Simulation summary

CdSrAsI (R-3m), two-dimensional (2D) nanosheet, layer count 2 / rVV10 / E_vac − E_VBM: 5.56 eV
AgAuPt₂Sc₄ (R-3m) / r2SCAN+SOC (remark: doubtful: it includes the strain energy of another functional's geometry) / formation energy from the elements: -0.97 eV atom⁻¹
MoNbTa₃S₁₀ (Cm), Cl substitutional on S (ClS) (site 7 of 10), substituted fraction x = 1/30 / HSE06+D3(BJ) (remark: doubtful: the cell isn't fully relaxed) / DOS near EF (about ±0.4 eV): 0.409 states/eV per atom
Sc₅SbSe₄ (010) surface (Immm), film 9.7 angstroms in thickness / DFT (r2SCAN) / DOS near EF (about ±0.2 eV): 0.673 states/eV per atom
AlV₈Ge₂ (C2/m) / CHGNet 0.3.0 (machine-learned potential) / average volume per atom: 13.8 Å3/atom
NiPd₄, (001)-oriented film, around 9 Å thick, {100} surface in the parent cubic setting, substitutional Au on the outermost Pd sites / SCAN+rVV10 / DOS near EF (about ±0.2 eV): 0.604 states/eV per atom / near-EF spin polarization: -51.36 % / highest spin moment of any atom: 1.084 μ_B
NiPtBi2 (P-3m1), (10-10) surface, 11.1 Å film / hybrid DFT (HSE06) (remark: doubtful: it includes the strain energy of another functional's geometry) / surface energy σ: 0.67 J/m²
GaZn₂CuY₄ (R-3m), Mg substitutional on Zn (MgZn), substituted fraction x = 1/8 / optPBE-vdW / DOS near EF (about ±0.4 eV): 0.877 states/eV per atom
InPd₇Sb₂ (100) surface (I4/mmm), film 4.0 angstroms in thickness / hybrid DFT (HSE06) (remark: doubtful: it includes the strain energy of another functional's geometry) / surface energy σ: 1.08 J/m²
Li₃NaC₂O₆ (P-3m1) / DFT (PBEsol) / formation energy from the elements: -1.76 eV atom⁻¹
Zn₅MgTe₆ (P3m1), Sb substitutional on Te (SbTe) (site 5 of 6), substituted fraction x = 1/18 / DFT (PBEsol) (remark: doubtful) / calculated largest gap near EF: 0.951 eV
Pd₃La₂Ge₅ (C2/c), neutral Ge vacancy (VGe) (site 1 of 3), cell size N_atoms = 40 / hybrid DFT (HSE06) / DOS near EF (about ±0.4 eV): 0.277 states/eV per atom